Calculated properties

[rev-vdW-DF2] atomic O adsorbed on Ir(211) precovered with 9.1 O per nm², 1.09 nm² cell (remark: this method missed its lab check on clean surfaces; the layer rearranges into a higher form than its reference, and a lower one may exist; the layer has a lower arrangement that the search missed; the search may have missed a lower arrangement of the layer): formation energy ΔE_f with respect to gaseous H2O and H2 = 1.25 eV, adsorption energy relative to that on the clean surface (positive = destabilized) = 1.45 eV
[hybrid DFT (HSE06)] O vacancy in the interfacial region of orthorhombic HfO2(100) on amorphous SiO2, 1.9 Å into the amorphous SiO2 from interface 1, at a site bonded to 2 Si, Fermi level at the VBM of orthorhombic HfO2, against O2 molecules (remark: one site in one model; the defect moves or rebonds away from this site; not converged with the cell's size; not checked against measurements): formation energy for a defect charge of +2 = 0.19 eV
[rev-vdW-DF2] C adatom on Rh(211) already carrying 9.4 CO species/nm², slab area 1.07 × 10⁻¹⁴ cm² per cell (remark: this method missed its lab check on clean surfaces): formation energy ΔE_f with respect to gaseous CH4 and H2 = 1.21 eV, adsorption energy relative to that on the clean surface (positive = destabilized) = 0.28 eV
[hybrid DFT (HSE06)] oxygen vacancy in 3:1:2 amorphous In-Sn-Zn oxide (In:Sn:Zn cation ratio), 3 sites averaged, 2 In and 1 Sn around the O site, E_F at the conduction band minimum, chemical potential referenced to ½O2 (remark: a learned potential made the glass; not checked against measurements): energy of formation for charge state +2 = 1.74 eV
[optB88-vdW//rev-vdW-DF2] CH3CH2CH2C on Al/Ru-terminated RuAl(110) (remark: the same calculation in rev-vdW-DF2 missed its lab check): formation energy ΔE_f with respect to gaseous CH4 and H2 = 2.10 eV
[HISS] H interstitial near the amorphous Y2O3/amorphous SiO2 interface, 5.6 Å into the amorphous Y2O3 from interface 2, bonded to 1 O + 1 Y at charge +1, bonded to 4 Y at charge -2, Fermi level at the VBM of amorphous Y2O3, against H2 molecules (remark: one site in one model; not checked against measurements): formation energy for a defect charge of +1 = -3.33 eV
[DFT (r2SCAN)] orthorhombic titanium monosilicide (Pnma), neutral missing Ti atom (v(Ti)) (remark: not checked against measurements): E_form vs. elemental bulk Ti = 3.43 eV
[hybrid DFT (HSE06)] As_In near the HfO2/In-terminated InAs(001) interface, 0.1 Å into the amorphous HfO2 from interface 2, the lower cation-terminated (001) face of InAs against HfO2, at a site bonded to 2 As + 3 O, Fermi level at the VBM of InAs, against grey As and tetragonal In (remark: one site in one model; includes a wider rearrangement of the stack; a hybrid's energy for a metal is a doubtful reference; not checked against measurements): formation energy for a defect charge of 0 = 0.58 eV